DFT results

- amorphous In-Zn oxide (In:Zn = 1:3), Zn atom (bonded to 4 O at 1.96 to 2.03 Å) (the higher in coupling of 2 such), defect-free, quenched sample 4: r2SCAN meta-GGA (remark: such values missed their lab check; a learned potential made the glass) C_Q(⁶⁷Zn) 21.3 MHz, EFG asymmetry parameter η 0.42
- amorphous InGaZnO4, Zn atom (bonded to 5 O; 3.94 Å from the defect) at an O vacancy (charge 0; the missing O was bonded to 3 In and 1 Ga; nearest metals In at 1.8 Å, In at 2.0 Å, In at 2.2 Å, Ga at 2.4 Å and Ga at 3.3 Å): HSE06 on r²SCAN geometries (remark: such values missed their lab check; a learned potential made the glass) C_Q(⁶⁷Zn) 29.6 MHz
- amorphous In-Ga-Zn-O (In:Ga:Zn = 5:1:6), Zn atom (with a share of the trapped electrons; neighbours O at 1.93, 2.03 and 2.08 Å; nearest metal In at 2.59 Å; 4.19 Å from the defect) at interstitial H (charge -1; as a hydroxyl; nearest metals In at 2.6 Å, Zn at 2.6 Å, In at 2.7 Å, Zn at 2.7 Å and In at 2.8 Å): r2SCAN meta-GGA (remark: such values missed their lab check; a learned potential made the glass; the structure isn't a minimum in HSE06; it may ionize in a larger cell; metals trap two of the electrons, and in HSE06 such forms are almost never as stable as charge +1) C_Q(⁶⁷Zn) 12.7 MHz, EFG asymmetry parameter η 0.81
- amorphous In-Ga-Zn-O (In:Ga:Zn = 1:3:6), Zn atom (bonded to 3 O at 1.83 to 1.90 Å), defect-free, quenched sample 3: r2SCAN meta-GGA (remark: such values missed their lab check; a learned potential made the glass) C_Q(⁶⁷Zn) 56.7 MHz, EFG asymmetry parameter η 0.23
- amorphous In-Ga-Zn-O (In:Ga:Zn = 10:1:1), Zn atom (bonded to 4 O; 2.62 Å from the defect) at interstitial H (charge -1; as a hydroxyl; nearest metals Ga at 2.4 Å, In at 2.4 Å, Zn at 2.6 Å, In at 2.8 Å and In at 3.1 Å): LAK on r²SCAN geometries (remark: such values missed their lab check; a learned potential made the glass; metals trap two of the electrons, and in HSE06 such forms are almost never as stable as charge +1; includes a lasting rearrangement of the glass) C_Q(⁶⁷Zn) 10.7 MHz
- amorphous Ga-Zn-O with Ga:Zn = 1:5, Zn atom (bonded to 4 O at 1.90 to 2.03 Å), defect-free, quenched sample 1: LAK on r²SCAN geometries (remark: such values missed their lab check; a learned potential made the glass) C_Q(⁶⁷Zn) -25.1 MHz
- amorphous In-Zn-O with In:Zn = 2:1, Zn atom (bonded to 4 O; 2.93 Å from the defect) at interstitial H (charge -1; as H on metal; nearest metals In at 1.8 Å, In at 1.9 Å, Zn at 2.9 Å, In at 3.0 Å and Zn at 3.4 Å): LAK on r²SCAN geometries (remark: such values missed their lab check; a learned potential made the glass; usually not the lowest form at this charge) C_Q(⁶⁷Zn) -17.2 MHz
- amorphous In-Ga-Zn-O (In:Ga:Zn = 1:1:2), Zn atom (bonded to 4 O; to 5 O without the defect; 3.08 Å from the defect) at interstitial H (charge -1; as a hydroxyl; nearest metals In at 2.5 Å, In at 2.6 Å, Zn at 2.6 Å, Zn at 2.8 Å and In at 2.9 Å): LAK on r²SCAN geometries (remark: such values missed their lab check; a learned potential made the glass; metals trap two of the electrons, and in HSE06 such forms are almost never as stable as charge +1) C_Q(⁶⁷Zn) 14.1 MHz
- amorphous In-Zn-O with In:Zn = 1:2, Zn atom (bonded to 4 O; 3.44 Å from the defect) at an O vacancy holding two H (charge +2; as one H on metal and a hydroxyl; the missing O was bonded to 2 In and 2 Zn; nearest metals Zn at 1.9 Å, In at 2.0 Å, In at 2.3 Å, Zn at 3.0 Å and Zn at 3.5 Å): LAK on r²SCAN geometries (remark: such values missed their lab check; a learned potential made the glass; the sign means little, as η is near 1) C_Q(⁶⁷Zn) -7.3 MHz
- amorphous Ga-Zn-O with Ga:Zn = 1:2, Zn atom (bonded to 4 O at 1.93 to 2.01 Å), defect-free, quenched sample 2: r2SCAN meta-GGA (remark: such values missed their lab check; a learned potential made the glass) C_Q(⁶⁷Zn) 26.4 MHz, EFG asymmetry parameter η 0.28
- amorphous In-Ga-Zn oxide (In:Ga:Zn = 4:2:3), Zn atom (bonded to 4 O; 3.30 Å from the defect) at an O vacancy holding one H (charge -1; as H on metal; the missing O was bonded to 3 In; nearest metals In at 1.4 Å, In at 2.1 Å, In at 2.3 Å, Zn at 2.9 Å and Zn at 3.3 Å): LAK on r²SCAN geometries (remark: such values missed their lab check; a learned potential made the glass; it may ionize in a larger cell; metals trap two of the electrons, and in HSE06 such forms are almost never as stable as charge +1) C_Q(⁶⁷Zn) 26.3 MHz
- amorphous In-Ga-Zn oxide (In:Ga:Zn = 2:3:1), Zn atom (bonded to 5 O; 3.56 Å from the defect) at an O vacancy (charge +2; the missing O was bonded to 1 In, 2 Ga and 1 Zn; nearest metals Ga at 1.9 Å, Ga at 2.2 Å, Zn at 2.3 Å, In at 2.7 Å and Ga at 3.0 Å): HSE06 on r²SCAN geometries (remark: such values missed their lab check; a learned potential made the glass) C_Q(⁶⁷Zn) 25.3 MHz
- amorphous In-Ga-Zn-O (In:Ga:Zn = 2:1:3), Zn atom (bonded to 4 O; 2.99 Å from the defect) at an O vacancy holding two H (charge +2; as one H on metal and a hydroxyl; the missing O was bonded to 1 In and 3 Zn; nearest metals Zn at 1.7 Å, Zn at 2.2 Å, Zn at 2.2 Å, In at 2.5 Å and Zn at 3.0 Å): r2SCAN meta-GGA (remark: such values missed their lab check; a learned potential made the glass; the sign means little, as η is near 1) C_Q(⁶⁷Zn) -17.9 MHz, EFG asymmetry parameter η 0.90
- amorphous In-Zn-O with In:Zn = 1:5, Zn atom (bonded to 4 O at 1.89 to 2.31 Å), defect-free, quenched sample 2: r2SCAN meta-GGA (remark: such values missed their lab check; a learned potential made the glass; the sign means little, as η is near 1) C_Q(⁶⁷Zn) 35.6 MHz, EFG asymmetry parameter η 0.93
- amorphous In-Zn-O with In:Zn = 1:1, Zn atom (bonded to 4 O; 2.59 Å from the defect) at interstitial H (charge -1; as H on metal; nearest metals In at 1.8 Å, Zn at 2.3 Å, Zn at 2.6 Å, Zn at 2.7 Å and In at 3.2 Å): r2SCAN meta-GGA (remark: such values missed their lab check; a learned potential made the glass; usually not the lowest form at this charge) C_Q(⁶⁷Zn) -20.1 MHz, EFG asymmetry parameter η 0.76